Simulation summary

MnCuO3 (space group P1); r²SCAN+U; magnetic moment: 0.40 Bohr magnetons per atom
ScAl3C3 (space group Pnma); DFT (r2SCAN); formation enthalpy: -0.49 eV per atom
GaSiO5B (space group P21/c); DFT (r2SCAN); computed bandgap: 4.68 eV
RhSr2Se3F (space group C2/m); DFT (r2SCAN); computed bandgap: 0.65 eV
Ti7Rb6Te14 (space group P-3); r²SCAN+DMFT at 600 K with a fixed double counting; magnetic-ion contribution to the states at the poorer edge of the DMFT gap (0 if there is no gap or a wide band sets it): 0.00 %
Zr3CoS6 (space group Cm); DFT (r2SCAN); ρ: 4.22 g/cm3; decomposition energy ΔEd (compound minus competing phases): 31 meV/atom
Co3MnHfSc (space group R3m), double counting: fixed, bands: pbesol, kelvin: 600; PBEsol+DMFT at 600 K with a fixed double counting, paramagnetic; band gap of the paramagnetic state from DMFT: 0.0 eV; local magnetic moment at long times in dynamical mean-field theory: 2.05 μ_B; instantaneous local moment (DFT+DMFT): 2.72 μ_B
CoP (space group Pnma); DFT (PBEsol); formation enthalpy: -0.72 eV per atom; vs experiment: formation enthalpy -125.6 kJ/mol (298 K, relative to white phosphorus)
CoMnLuSi2 (space group P4/nmm); DFT (PBEsol); ρ: 8.08 g/cm3; decomposition energy ΔEd (compound minus competing phases): -1 meV/atom; total DOS at the Fermi energy: 0.45 per eV per atom
GaTi2Si (space group P21/c); DFT (r2SCAN); magnetic moment: 0.00 Bohr magnetons per atom
PtScAs (space group F-43m); r²SCAN+rVV10; G-modulus: 52 GPa; modulus of elasticity: 137 GPa
Bi4Al4Sc (space group P4/mmm); r²SCAN+rVV10 (remark: the magnetic order is undecided); largest local moment: 0.40 μ_B; saturation magnetic polarisation Js: 0.03 T; absolute DOS spin polarization at EF: 19 %; energy by which FM order is favored over the best competing order: 0.0 meV per magnetic atom
Nb2CrCu2S6 (space group P-3m1); r²SCAN+rVV10; computed bandgap: 0.00 eV
GaMn2Hf3N (space group Fd-3m); DFT (PBEsol); G-modulus: 91 GPa; modulus of elasticity: 232 GPa
Mo2NiO7 (space group I41/amd); r²SCAN+U+rVV10; magnetic moment: 0.00 Bohr magnetons per atom
Be2(BO3)(NO3) (space group P1); r²SCAN+rVV10; G-modulus: 28 GPa; modulus of elasticity: 72 GPa